Simulation summary

Al adatom on Al/Ni-terminated D513 Ni2Al3(01-11), ideal cut, lowest-energy termination by r²SCAN (remark: not checked against measurements; this ideal face wouldn't be stable in equilibrium) → Vineyard attempt frequency (across [100]) 12 THz, magnitude of the saddle's imaginary frequency (across [100]) 1.6 THz
breaking of the Si-O bond in a cluster model of SiO2, Si(OH)3-OSiH3, by HF with H3O⁺ participation in the aqueous phase, 3 further explicit waters, etchant at 1 mol/L, its parts already together, an alternative to the lowest path found, associative path by ωB97M-V/C-PCM//B3LYP-D4 (remark: this method missed its lab check) → Gibbs energy barrier at 25 °C (largest rise from the reactants or any minimum reached first) 72.0 kJ/mol
H2O impurity (one molecule, intact or as two OH) in amorphous 1:1:4 In-Ga-Zn oxide, mean over sites beside voids by HSE06 (relaxed in HSE06) (remark: a learned potential made the glass; not checked against measurements, and a related check on crystals missed) → energy as two hydroxyls less that as the whole molecule -0.68 eV
Mo-site Sn paired with a neighbouring S vacancy in free-standing ML 2H-MoS2 by HSE (remark: such values missed their lab check) → transition level above valence band (+1/0) 0.29 eV, transition level below conduction band (+1/0) 1.93 eV, transition level relative to the vacuum level (+1/0) -6.09 eV, transition level above valence band (0/-1) 1.18 eV, transition level below conduction band (0/-1) 1.04 eV, transition level relative to the vacuum level (0/-1) -5.19 eV